First-principles data

## MnNi$_{9}$Si$_{2}$ (P4/mmm)
r²SCAN results
volume-normalized absorption cross section of a small nanosphere in water (400–700 nm): 15 μm²/μm³
volume-normalized absorption cross section of a small nanosphere in water (700–1350 nm): 3.5 μm²/μm³